Relaxed structures from a DFT study of a free-standing 0.94 nm diameter [100] nanowire of Al3Zr (I4/mmm); D023 structure, 16 atoms per repeat

They can include metastable forms, forms that only their symmetry keeps from distorting, and reference structures, such as a clean host or a free molecule. Many lattices were held, and may come from another functional.

A wire (12 Al and 4 Zr atoms), relaxed in PBEsol:
16
Lattice="3.998 0 0 0 19.3 0 0 -9.65 16.7143" pbc="T F F"
Al 1.999 4.825 5.298
Zr 0 2.821 5.447
Zr 0 6.829 5.447
Al 1.999 2.764 7.318
Al 0 4.825 7.327
Al 1.999 6.886 7.318
Al 0 0.745 7.407
Al 0 8.905 7.407
Al 1.999 0.857 9.259
Al 1.999 4.825 9.296
Al 1.999 8.793 9.259
Zr 0 2.896 9.378
Zr 0 6.754 9.377
Al 1.999 2.985 11.345
Al 1.999 6.665 11.345
Al 0 4.825 11.486

A wire (12 Al and 4 Zr atoms), relaxed in r2SCAN:
16
Lattice="3.998 0 0 0 19.3 0 0 -9.65 16.7143" pbc="T F F"
Al 1.999 4.825 5.274
Zr 0 2.83 5.437
Zr 0 6.82 5.437
Al 1.999 2.768 7.327
Al 0 4.825 7.336
Al 1.999 6.882 7.327
Al 0 0.73 7.409
Al 0 8.92 7.409
Al 1.999 0.818 9.205
Al 1.999 8.832 9.205
Al 1.999 4.825 9.308
Zr 0 2.887 9.389
Zr 0 6.763 9.39
Al 1.999 3.023 11.376
Al 1.999 6.627 11.376
Al 0 4.825 11.508

A wire (12 Al and 4 Zr atoms, net moment 1 μB), relaxed in r2SCAN:
16
Lattice="3.998 0 0 0 19.3 0 0 -9.65 16.7143" pbc="T F F"
Al 1.999 4.825 5.289
Zr 0 2.824 5.429
Zr 0 6.826 5.43
Al 1.999 2.768 7.321
Al 0 4.825 7.334
Al 1.999 6.882 7.321
Al 0 0.736 7.413
Al 0 8.915 7.413
Al 1.999 0.817 9.209
Al 1.999 8.833 9.209
Al 1.999 4.825 9.305
Zr 0 2.886 9.393
Zr 0 6.764 9.393
Al 1.999 3.017 11.374
Al 1.999 6.632 11.374
Al 0 4.825 11.505
